Simulation summary

[r2SCAN meta-GGA] Si4CSn3 (space group Pm), +0.8% uniaxial strain along [100]: longest Si–neighbour distance in the first coordination sphere = 2.714 angstrom, avg. transverse strain εT = -0.242 %
[DFT (PBEsol)] SiGe (space group Imm2): longest Si–neighbour distance in the first coordination sphere = 2.402 angstrom
[DFT (PBE)] Sn2Hf4SiGeO16 (space group Pmmm): longest Si–neighbour distance in the first coordination sphere = 1.937 angstrom
[r2SCAN meta-GGA] Ni3PtSi4 (nickel platinum silicide) (space group Pm), -2.4% uniaxial strain along [001]: longest Si–neighbour distance in the first coordination sphere = 2.777 angstrom, avg. transverse strain εT = 0.773 %
[DFT (PBE)] SnSi4C (space group Cm), -1.5% biaxial strain in the (010) plane: longest Si–neighbour distance in the first coordination sphere = 2.564 angstrom, strain perpendicular to the (010) plane = 0.906 %
[DFT (PBE)] CoNi3Si8 (cobalt nickel silicide) (space group Cmmm), -1.5% uniaxial strain along [001]: longest Si–neighbour distance in the first coordination sphere = 2.729 angstrom, avg. transverse strain εT = 0.488 %
[DFT (PBEsol)] WTaGe2Si2 (space group C2/m), +1% biaxial strain in the (010) plane: longest Si–neighbour distance in the first coordination sphere = 2.761 angstrom, strain perpendicular to the (010) plane = -0.809 %
[DFT (PBEsol)] Sn3Si5 (space group Cmm2): longest Si–neighbour distance in the first coordination sphere = 2.588 angstrom
[DFT (PBEsol)] ZrSi2O6 (space group C222), -1.5% biaxial strain in the (100) plane: longest Si–neighbour distance in the first coordination sphere = 1.621 angstrom, strain perpendicular to the (100) plane = 1.494 %
[DFT (PBEsol)] SnGe2SiO8 (space group Immm): longest Si–neighbour distance in the first coordination sphere = 1.960 angstrom
[DFT (PBE)] CeAu4Si2 (cerium gold silicide) (space group Cmmm), +1.5% biaxial strain in the (100) plane: longest Si–neighbour distance in the first coordination sphere = 2.556 angstrom, strain perpendicular to the (100) plane = -1.551 %
[DFT (PBEsol)] NbTi3Si8 (niobium titanium silicide) (space group Pmm2), -2% uniaxial strain along [100]: longest Si–neighbour distance in the first coordination sphere = 3.126 angstrom, avg. transverse strain εT = 0.585 %
[r2SCAN meta-GGA] SnSi3C2Ge2 (space group Cmm2): longest Si–neighbour distance in the first coordination sphere = 1.923 angstrom
[DFT (PBEsol)] La2HgPbSi2 (lanthanum mercury lead silicide) (space group Imm2), -0.75% uniaxial strain along [100]: longest Si–neighbour distance in the first coordination sphere = 2.641 angstrom, avg. transverse strain εT = 0.243 %
[DFT (PBE)] FeB-type TiSi (space group Pnma), -1.2% biaxial strain in the (100) plane: longest Si–neighbour distance in the first coordination sphere = 2.776 angstrom, strain perpendicular to the (100) plane = 1.085 %
[DFT (PBE)] MnP-type NiSi (space group Pnma), -1.2% biaxial strain in the (100) plane: longest Si–neighbour distance in the first coordination sphere = 2.674 angstrom, strain perpendicular to the (100) plane = 1.328 %